Simulation summary

compound	space group	system	functional	ionization potential (IP) [eV]
indium trichloride	-	Y atom occupying an In lattice site in a sheet, on 1 of 8 sublattice sites	r2SCAN meta-GGA	8.59
ZrSn$_{2}$S$_{4}$Se$_{2}$	C2/m, No. 12	atomically thin sheet, 2L	BEEF-vdW	6.59
CsAuTe$_{2}$Se	C2/c, No. 15	(001) facet, film 11.4 angstroms in thickness	DFT-LDA	4.86
Ga$_{3}$AlP$_{3}$As	Pmm2, No. 25	(100) facet, film 9.7 angstroms in thickness	WC	5.24